First-principles data

FePS₄ [#111] | r²SCAN+rVV10 | magnetic moment: 0.0 Bohr magnetons per atom
NaNi2GeAs [P4/nmm] | r²SCAN+rVV10 | magnetic moment: 0.0 Bohr magnetons per atom
LaAlCrS4 [I-4] | r²SCAN+rVV10 | magnetic moment: 0.0 Bohr magnetons per atom
Rb₂PdF₅ [#123] | r²SCAN | magnetic moment: 0.0 Bohr magnetons per atom
MnRhIr2Si2 [Pm] | r²SCAN | magnetic moment: 0.0 Bohr magnetons per atom
MgFeF₆ [#102] | r²SCAN+U | magnetic moment: 0.0 Bohr magnetons per atom
Sr2CeZrO6 [P21/c] | r²SCAN+U | magnetic moment: 0.0 Bohr magnetons per atom
EuMoN₂ [#166] | GGA-PBE | magnetic moment: 1.6 Bohr magnetons per atom
TiMnCo₃Sn₂ [#160] | r²SCAN | magnetic moment: 0.0 Bohr magnetons per atom
NaMn₂Cl₆ [#12] | r²SCAN+U | magnetic moment: 1.0 Bohr magnetons per atom
Rb₄OI₂ [#139] | GGA-PBE | magnetic moment: 0.0 Bohr magnetons per atom
Ca2Fe2O5 [P4mm] | r²SCAN+U | magnetic moment: 0.0 Bohr magnetons per atom
Cs₆EuTe₄ [#215] | GGA-PBE | magnetic moment: 0.6 Bohr magnetons per atom
Li₂MnSeS [#24] | r²SCAN | magnetic moment: 0.0 Bohr magnetons per atom
Th₂IrCl₂ [#164] | HSE06+D3 | magnetic moment: 0.1 Bohr magnetons per atom
KNaTe₂ [#51] | r²SCAN+rVV10 | magnetic moment: 0.0 Bohr magnetons per atom
CsLa₂CuSe₄ [#63] | GGA-PBE | magnetic moment: 0.0 Bohr magnetons per atom
KY(SO₄)₂ (potassium yttrium sulfate) [#5] | GGA-PBEsol | magnetic moment: 0.0 Bohr magnetons per atom
Cs₃MnFeS₄ [#1] | GGA-PBE | magnetic moment: 0.0 Bohr magnetons per atom
LiBi3O4Cl2 [Amm2] | r²SCAN+rVV10 | magnetic moment: 0.0 Bohr magnetons per atom
IrF₆ (iridium hexafluoride) [#229] | GGA-PBE | magnetic moment: 0.0 Bohr magnetons per atom
Na₂NiMn₄Cl₁₃ [#2] | r²SCAN+U (remark: the magnetic order is undecided) | magnetic moment: 0.8 Bohr magnetons per atom
Li₂CoO₂ [#119] | r²SCAN+rVV10 | magnetic moment: 0.3 Bohr magnetons per atom
CaNH [P21/m] | GGA-PBE | magnetic moment: 0.0 Bohr magnetons per atom